tetragonal tungsten trioxide (P4/nmm, no. 129), point defect V$_\text{W}$[0], 32-atom supercell, O-rich conditions by r2SCAN+rVV10 → defect formation energy 9.3 eV
indium aluminum nitride InAlN$_2$ (P3m1, no. 156), point defect Al$_\text{In}$[0] (site 2 of 4), relative to the pure elements, supercell of 48 atoms by PBE+D3(BJ) (remark: doubtful: it includes the strain energy of another functional's geometry) → defect formation energy -3.4 eV
rock-salt sodium chloride (Fm$\bar{3}$m, no. 225), point defect V$_\text{Cl}$[0], 32-atom supercell, Na-rich conditions by PBE (remark: doubtful: it includes the strain energy of another functional's geometry) → defect formation energy 0.9 eV
LiSbBr$_4$ (R$\bar{3}$m, no. 166), point defect Sb$_\text{Li}$[0], relative to the pure elements, supercell of 24 atoms by PBEsol+D3(BJ) (remark: doubtful: it includes the strain energy of another functional's geometry) → defect formation energy 0.5 eV
Sc$_2$PBr$_3$ (P4/mmm, no. 123), point defect P$_\text{Br}$[0] (2-fold site), relative to the pure elements, supercell of 24 atoms by PBEsol (remark: doubtful: it includes the strain energy of another functional's geometry) → defect formation energy 3.2 eV
GaAl3N4 (P-42m), neutral Al vacancy (site 1 of 2), under -3% of biaxial strain in the (001) plane, 32-atom cell, from the pure elements by PBEsol → defect formation energy 9.5 eV
magnesium indium aluminum oxide MgInAlO$_4$ (R3m, no. 160), point defect Al$_\text{In}$[0], relative to the pure elements, supercell of 28 atoms by LAK (remark: doubtful: it includes the strain energy of another functional's geometry) → defect formation energy -2.5 eV
scandium indium oxide ScInO$_3$ (R32, no. 155), point defect V$_\text{Sc}$[0], relative to the pure elements, supercell of 40 atoms by MACE-MPA-0 (machine-learned potential) → defect formation energy 12.4 eV
chalcopyrite MgSnP$_2$, point defect V$_\text{Sn}$[0], relative to the pure elements, supercell of 32 atoms by r2SCAN → defect formation energy 5.5 eV
α-quartz GeO2 (P3121), neutral O vacancy, 27-atom cell, Ge-rich by PBEsol → defect formation energy 0.7 eV
Co4GeSi3 (R3), neutral Co vacancy (next to 6 Co, 1 Ge and 6 Si), 32-atom cell, from the pure elements by TPSS (remark: doubtful: it includes the strain energy of another functional's geometry) → defect formation energy 1.8 eV
TiSiC2 (R3m), neutral Ti interstitial, 28-atom cell, from the pure elements by PBE → defect formation energy 1.5 eV
magnesium cadmium zinc oxide MgCdZn$_4$O$_6$ (Pmm2, no. 25), point defect V$_\text{O}$[0] (next to 1 Cd and 3 Zn), relative to the pure elements, supercell of 24 atoms by PBEsol → defect formation energy 3.3 eV
In3Al3AsSb5 (Pm), neutral As-on-Sb antisite (site 4 of 5), 24-atom cell, from the pure elements by WC (remark: doubtful: it includes the strain energy of another functional's geometry) → defect formation energy -0.4 eV
magnesium cadmium zinc sulfide MgCd$_2$ZnS$_4$ (P3m1, no. 156), point defect V$_\text{S}$[0] (next to 1 Cd and 3 Zn), relative to the pure elements, supercell of 32 atoms by PBEsol → defect formation energy 3.2 eV
Pb$_3$Si$_2$C (I$\bar{4}$m2, no. 119), point defect Pb$_\text{Si}$[0], relative to the pure elements, supercell of 30 atoms by MACE-MPA-0 (machine-learned potential) → defect formation energy 0.1 eV
La-Co-Sn compound La$_3$Co$_4$Sn$_{13}$ (Pm$\bar{3}$n, no. 223), point defect V$_\text{Sn}$[0] (12-fold site), relative to the pure elements, supercell of 40 atoms by LDA (remark: doubtful: it includes the strain energy of another functional's geometry) → defect formation energy 0.3 eV
Sn2Ge5Si5 (P1), neutral Si-on-Sn antisite (site 2 of 2), 36-atom cell, from the pure elements by PET-OMAD-S (machine-learned potential) → defect formation energy -0.3 eV
AlBNP (R3m), neutral P interstitial, 28-atom cell, from the pure elements by PBE+D3(BJ) → defect formation energy 5.3 eV
Al3PAs2 (Imm2), neutral Al vacancy (next to 3 As and 1 P), 54-atom cell, from the pure elements by r2SCAN (remark: doubtful) → defect formation energy 4.7 eV
Ta-Nb-W-Al compound TaNb$_2$W$_4$Al (P4/mmm, no. 123), point defect W$_\text{Al}$[0], relative to the pure elements, supercell of 32 atoms by MACE-MPA-0 (machine-learned potential) → defect formation energy -0.8 eV
wurtzite GaN (P63mc), neutral N vacancy, 36-atom cell, Ga-rich by PBEsol → defect formation energy 2.7 eV
HfZrO4 (Pc), neutral Cu interstitial, 24-atom cell, from the pure elements by PBE (remark: doubtful: it includes the strain energy of another functional's geometry) → defect formation energy 4.9 eV
scandium indium aluminum oxide ScIn$_2$AlO$_6$ (Cm, no. 8), point defect In$_\text{i}$[0], relative to the pure elements, supercell of 30 atoms by PBE → defect formation energy 3.3 eV